Simulation summary

bismuth vanadium oxide (BiVO4) [C2] / DFT (r2SCAN) / mean Bader charge (Bi): 2.06 e / mean Bader charge (V): 2.26 e / mean Bader charge (O): -1.08 e